First-principles data

Q: What does MACE-MPA-0 (machine-learned potential) give for rock-salt ScN (Fm-3m)?
A: The speed of sound (longitudinal, polycrystalline) is 9.839 km/s, the transverse acoustic velocity vT in polycrystalline form is 6.217 km/s and the ΘD (elastic) is 901.9 K.
In experiments on it, the Debye temperature is 721 K.

Q: What does MACE-MPA-0 (machine-learned potential) give for cubic perovskite NaNbO3?
A: The speed of sound (longitudinal, polycrystalline) is 8.427 km/s, the transverse acoustic velocity vT in polycrystalline form is 4.709 km/s and the ΘD (elastic) is 665.8 K.